Computed values

At the r²SCAN+rVV10 level, Hg2CdBr6 (space group C222) shows an E_f of -0.65 eV/atom.

According to r2SCAN, B1 Re2 Tc1 (space group Cmcm) has an E_f of -0.26 eV/atom.

At the r2SCAN level, Ba2 O4 Rh1 (space group I4/mmm) shows an E_f of -2.15 eV/atom.

According to r²SCAN+rVV10, Ag1 Cd1 Cs1 S2 (space group Cmme) has an E_f of -0.86 eV/atom.

At the r2SCAN level, Li1 N1 O1 Si1 (space group Pnma) shows an E_f of -2.00 eV/atom.

According to r²SCAN+rVV10, Bi2 Pb1 S4 (space group Imma) has an E_f of -0.47 eV/atom.

According to r²SCAN+D4, Bi2 Br1 Cl1 S2 (space group P3m1) has an E_f of -0.69 eV/atom.

At the r2SCAN level, L12 titanium trialuminide (space group Pm-3m) shows an E_f of -0.41 eV/atom. Experimentally, TiAl3 (I4/mmm) has a formation enthalpy of -142.26 kJ/mol (298 K).